Simulation summary

Formula; System; Functional; Remark; Result
cubic SiC (3C, F-43m) with 3.12% of the carbon atoms replaced by gallium (1.5×10²¹ cm⁻³); periodic charge-neutral doping, pristine r2SCAN lattice constants, SOC not included; DFT-r2SCAN; "not checked against measurements; the valence band edge is ill-defined"; "computed mean energy of the second-lowest minority-spin impurity band in the gap (above the valence band edge) 1.12 eV; computed bottom of the second-lowest minority-spin impurity band in the gap (above the valence band edge) 1.00 eV; computed top of the second-lowest minority-spin impurity band in the gap (above the valence band edge) 1.31 eV; filling of the second-lowest minority-spin impurity band in the gap 52 %; share on Ga of the second-lowest minority-spin impurity band in the gap 30 %; contribution from atoms neighbouring the Ga impurity to the second-lowest-lying minority-spin defect band in the gap 24 %"
SiC (polytype 4H, P63mc) with 7.6×10²⁰ cm⁻³ of Ga impurities at 1.56% occupancy of the C sublattice; periodically repeated neutral dopants, h site coordinated by 4 Si, r2SCAN lattice constants of the pristine host, site symmetry 3m, no SOC; LAK on r2SCAN geometries; "not checked against measurements; another form is close in energy, and other methods may prefer it"; "computed mean energy of the second-lowest minority-spin impurity band in the gap (above the valence band edge) 1.34 eV; computed bottom of the second-lowest minority-spin impurity band in the gap (above the valence band edge) 1.09 eV; computed top of the second-lowest minority-spin impurity band in the gap (above the valence band edge) 1.55 eV; filling of the second-lowest minority-spin impurity band in the gap 50 %; share on Ga of the second-lowest minority-spin impurity band in the gap 31 %; contribution from atoms neighbouring the Ga impurity to the second-lowest-lying minority-spin defect band in the gap 27 %"
N-site-doped GaN (P63mc, [Si]/([Si]+[N]) = 2.78%, N_Si = 1.2×10²¹ cm⁻³); periodic charge-neutral doping, pristine r2SCAN lattice constants, SOC not included; LAK on r2SCAN geometries; "not checked against measurements; the valence band edge is ill-defined"; "computed mean energy of the second-lowest minority-spin impurity band in the gap (above the valence band edge) 1.25 eV; computed bottom of the second-lowest minority-spin impurity band in the gap (above the valence band edge) 1.13 eV; computed top of the second-lowest minority-spin impurity band in the gap (above the valence band edge) 1.42 eV; filling of the second-lowest minority-spin impurity band in the gap 13 %; share on Si of the second-lowest minority-spin impurity band in the gap 23 %; contribution from atoms neighbouring the Si impurity to the second-lowest-lying minority-spin defect band in the gap 27 %"
Ga-substituted 4H-SiC (P63mc, 2.78% of C atoms replaced, dopant density 1.3×10²¹ cm⁻³); periodically repeated neutral dopants, h site coordinated by 4 Si, r2SCAN lattice constants of the pristine host, site symmetry 3m, no SOC; LAK on r2SCAN geometries; "not checked against measurements; another form is close in energy, and other methods may prefer it; the valence band edge is ill-defined"; "computed mean energy of the second-lowest minority-spin impurity band in the gap (above the valence band edge) 1.06 eV; computed bottom of the second-lowest minority-spin impurity band in the gap (above the valence band edge) 0.76 eV; computed top of the second-lowest minority-spin impurity band in the gap (above the valence band edge) 1.79 eV; filling of the second-lowest minority-spin impurity band in the gap 81 %; share on Ga of the second-lowest minority-spin impurity band in the gap 31 %; contribution from atoms neighbouring the Ga impurity to the second-lowest-lying minority-spin defect band in the gap 28 %"